With PBE, we obtain for ordered Al<sub>0.5</sub>In<sub>0.5</sub> in P4/mmm a volume of 22.0 Å³/atom.
Calculations on rock salt hafnium carbide(001) (9.2-Å-thick slab) with PBEsol yield a mean distance to the nearest neighbour of 2.254 Å, a distance between the film's outermost nuclei of 6.920 Å and a shortest distance between two atoms of 2.211 Å.
Calculations on Cu<sub>3</sub>In<sub>2</sub>AlO<sub>6</sub>(100) in C2/m (15.2-Å-thick slab) with r2SCAN+rVV10 yield an electron affinity of 4.35 eV.
Calculations on RuCo in P3m1 with PBEsol yield a lattice constant a of 2.614 Å and a lattice constant c of 16.14 Å.
Calculations on P substituting for Ge in Si4Ge3C in P-43m (1 in 12) with PBEsol yield a lattice constant a of 5.233 Å, a mean distance from the doped site to its 4 nearest neighbours of 2.317 Å and a change in volume per atom of -0.886 %.
With PET-OMat-S (machine-learned potential), we obtain for FeCo<sub>3</sub> in Fm-3m a volume of 11.2 Å³/atom.
Calculations on a freestanding sheet of ordered GeSTe<sub>0.5</sub>Se<sub>0.5</sub> with HSE06 (remark: doubtful: this k-mesh is coarse for a metal) yield a work function of 4.83 eV.
Calculations on the Ni<sub>i</sub><sup>×</sup> defect in CoNi<sub>3</sub>Si<sub>8</sub> in Pm-3m (supercell size: 24 atoms, reference: pure elements) with PET-OMat-S (machine-learned potential) yield a defect formation energy of 0.43 eV.
With r²SCAN, we obtain for the V<sub>Ga</sub><sup>×</sup> defect (site 2 of 5) in ordered GaP<sub>0.2</sub>As<sub>0.8</sub> in Cm (30 atoms/cell) a mean outward shift of the defect site's first shell of neighbours of -0.231 Å and a largest shift of a host atom of 0.238 Å.
Calculations on ordered Sn<sub>0.5</sub>Si<sub>0.5</sub>O<sub>2</sub> in Cmmm with vdW-DF yield a volume of 10.7 Å³/atom.
With PBE, we obtain for ordered Hf<sub>0.5</sub>Ti<sub>0.5</sub>N(001) in Pmmn (10.5-Å-thick slab) a mean distance to the nearest neighbour of 2.172 Å, a distance between the film's outermost nuclei of 9.206 Å and a shortest distance between two atoms of 2.152 Å.
Calculations on the P<sub>S</sub> defect (site 4 of 4) in Zn<sub>3</sub>Al<sub>2</sub>S<sub>6</sub> in R3 (doped with 4.17% phosphorus) with PBEsol (remark: doubtful: the moment doesn't fit the electron count, so bands are partly filled on this k-mesh) yield a net spin moment of the cell of 0.520 μB and a largest spin moment on one atom of 0.085 μB.
With PBEsol, we obtain for Ga substituting for Al in ScAlO3 in R3c (1 in 8) a substitution energy of 3.10 eV.
Calculations on wolframite-type indium tantalate(001) (7.8-Å-thick slab) with r²SCAN yield an electron affinity of 3.65 eV.
With PBEsol, we obtain for N substituting for C (site 2 of 2) in Si4C3Ge in P-4m2 (1 in 12) a lattice constant a of 3.197 Å, a lattice constant c of 9.606 Å, a mean distance from the doped site to its 4 nearest neighbours of 1.945 Å and a change in volume per atom of -0.596 %.
With Buckingham (force field), we obtain for the (100) surface of titanium dioxide(B) (5.9-Å-thick slab) a surface energy of 1.13 J/m2. Measurements on TiO2 (rutile, P42/mnm) find a mean surface energy of 2.2 J/m² (anhydrous surface).